Computed values

When a neutral vanadium vacancy in VNb4N5 (P-6m2) (simulation box of 40 atoms) is calculated with DFT (r2SCAN), the mean outward shift of the defect site's first shell of neighbours is 0.116 Å and the largest shift of a host atom is 0.150 Å.

When the (110) Ga4Ba3Si2 surface (C2/m) (t_film = 8.1 Å) is calculated with DFT-PBEsol, the surface energy is 0.89 J/m².

We ran hybrid DFT (HSE06) on Zn2Hg3Mg2Te7 (Cm) and found that its calculated widest gap near the Fermi level is 1.289 eV and its calculated gap between filled and empty levels is 1.289 eV.

We ran BEEF-vdW on W on the Bi site in BiSc4Te2Se (P2/m) (1/4 substitution) and found that its density of states within about 0.4 eV of the Fermi level is 0.631 states/eV per atom.